Calculated properties

1. cubic Ru1 Sn1(110) slab (space group #221), 13.6 Å film: DFT (r2SCAN) mean distance to the nearest neighbour 2.711 Å, distance between the film's outermost nuclei 11.62 Å, shortest distance between two atoms 2.642 Å
2. Au2 In1 Ni1, (100) surface slab, about 8 Å thick ({110} on the underlying tetragonal axes), with Ag for the outermost In: DFT-PBEsol mean distance to the nearest neighbour 2.714 Å, height between the outermost atoms 6.126 Å, distance from a replaced site to the nearest atom of the rest of the film 2.785 Å
3. Co5Si (space group P4/mmm), (110) surface, 3.6 Å film: DFT-PBEsol mean distance to the nearest neighbour 2.278 Å, distance between the film's outermost nuclei 2.315 Å, shortest distance between two atoms 2.256 Å
4. Al2 Se1 Te1, 2D sheet: DFT (r2SCAN) mean distance to the nearest neighbour 2.513 Å, height between the outermost atoms 5.555 Å, lattice constant a 3.943 Å, lattice constant b 22.88 Å, mean distance from Te to its 3 nearest neighbours 2.668 Å, mean distance from Se to its 3 nearest neighbours 2.476 Å
5. half-Heusler HfPtPb (space group F-43m), (110) surface, 6.8 Å film: DFT (r2SCAN) mean distance to the nearest neighbour 2.763 Å, distance between the film's outermost nuclei 5.419 Å, shortest distance between two atoms 2.648 Å
6. tetragonal Ca1 La2 N4 Th1(100) slab (space group #139), 10.2 Å film: hybrid DFT (HSE06) mean distance to the nearest neighbour 2.387 Å, distance between the film's outermost nuclei 7.754 Å, shortest distance between two atoms 2.310 Å
7. tetragonal In4 Pd5 Zr1(101) slab (space group #123), 9.8 Å film: DFT-PBEsol mean distance to the nearest neighbour 2.738 Å, distance between the film's outermost nuclei 8.899 Å, shortest distance between two atoms 2.670 Å
8. Cd4 S5 Zn1, (010) surface slab, about 10 Å thick ({110} on the underlying cubic axes), with O for the outermost S: DFT-PBEsol mean distance to the nearest neighbour 2.238 Å, height between the outermost atoms 7.212 Å, distance from a replaced site to the nearest atom of the rest of the film 2.145 Å
9. tetragonal In2 La3 Zn1(101) slab (space group #123), 10.8 Å film: DFT (r2SCAN) mean distance to the nearest neighbour 3.127 Å, distance between the film's outermost nuclei 9.677 Å, shortest distance between two atoms 2.867 Å
10. Cd2Zn2S3Se (space group R3m), (11-20) surface, 4.0 Å film: hybrid DFT (HSE06) mean distance to the nearest neighbour 2.353 Å, distance between the film's outermost nuclei 2.488 Å, shortest distance between two atoms 2.255 Å
11. monoclinic As1 Au1 Te1(010) slab (space group #8), 8.0 Å film: DFT-PBEsol mean distance to the nearest neighbour 2.591 Å, distance between the film's outermost nuclei 6.547 Å, shortest distance between two atoms 2.506 Å
12. tetragonal Ca1 Ni4 Si6(001) slab (space group #121), 8.4 Å film: DFT (r2SCAN) mean distance to the nearest neighbour 2.309 Å, distance between the film's outermost nuclei 7.758 Å, shortest distance between two atoms 2.164 Å
13. SnTe2 (space group P-3m1), (10-11) surface, 9.3 Å film: DFT-PBEsol mean distance to the nearest neighbour 2.977 Å, distance between the film's outermost nuclei 7.973 Å, shortest distance between two atoms 2.938 Å
14. orthorhombic Ag1 Co2 F8 Ni1(100) slab (space group #65), 9.9 Å film: DFT (r2SCAN) (remark: not the ground state) mean distance to the nearest neighbour 1.971 Å, distance between the film's outermost nuclei 9.213 Å, shortest distance between two atoms 1.878 Å
15. LaAgSb2 (space group P4/nmm), (100) surface, 4.4 Å film: DFT (r2SCAN) mean distance to the nearest neighbour 2.939 Å, distance between the film's outermost nuclei 3.853 Å, shortest distance between two atoms 2.814 Å
16. tetragonal Mn1 Ta2(001) slab (space group #139), 9.7 Å film: DFT (r2SCAN) mean distance to the nearest neighbour 2.619 Å, distance between the film's outermost nuclei 7.767 Å, shortest distance between two atoms 2.593 Å